Calculated properties

We ran r2SCAN meta-GGA on RhAsS (P213, no. 198) and found that its optical transition energy (median) is 3.409 eV. We ran DFT-LDA on the (111) Co3Ni surface (Pm-3m, no. 221) (d_slab = 4.0 Å) and found that its vacuum work function is 5.1 eV. When a neutral vacant gallium site (VGa) (site 1 of 5) in Y2PdGa7 (P4mm, no. 99) (30-atom supercell, referenced to the pure elements) is calculated with r²SCAN+D3(BJ)-ATM (remark: doubtful: it includes the strain energy of another functional's geometry), the formation energy E_f is 1.1 eV. When the (010) Ag2SiTe3 surface (P21/c, no. 14) (d_slab = 3.6 Å) is calculated with HSE06 hybrid DFT, the E_vac − E_CBM is 3.6 eV.